{"compound": "cubic Co2ZnSn", "space_group": "Fm-3m, no. 225", "system": "+2.4% biaxial strain in the (110) plane", "method": "HSE06", "remark": "doubtful", "energy relative to the unstrained cell [meV/atom]": 7.130, "mean in-plane stress, positive in tension [GPa]": 2.602}
{"compound": "SnZnS2", "space_group": "R3m", "method": "r2SCAN+rVV10", "energy of formation [eV/atom]": -0.60}